Calculations on tetragonal Hf2RhCu3 (space group No. 99) with r2SCAN yield a hafnium 5d density of states at the Fermi energy per eV per hafnium atom of 0.65, a rhodium 4d density of states at the Fermi energy per eV per rhodium atom of 0.46 and a copper 3d density of states at the Fermi energy per eV per copper atom of 0.074.